Crystal & Space group & Case & Method & Remark & Result \\
\hline
Pd$_3$VTi$_4$(1 1 0) & #123 & thickness t = 4.1 Å & r²SCAN & - & spin polarization ratio near the Fermi energy 27.57 %; highest spin magnetic moment among all atomic sites 1.001 μ_B \\
Al$_4$NiGdGe$_2$ & #166 & silicon dopant on a germanium site (SiGe), 1 out of 8 & GGA-PBEsol & doubtful & spin polarization ratio near the Fermi energy -8.94 % \\
Co2CuAl3 & P4/mmm & (101) surface, 5.4 Å film & HSE & - & spin polarization ratio near the Fermi energy 42.59 %; highest spin magnetic moment among all atomic sites 1.690 μ_B \\
Pd3NiZn2 & Cmmm & (010) surface, 19.0 Å film & GGA-PBEsol & doubtful & spin polarization ratio near the Fermi energy -39.04 % \\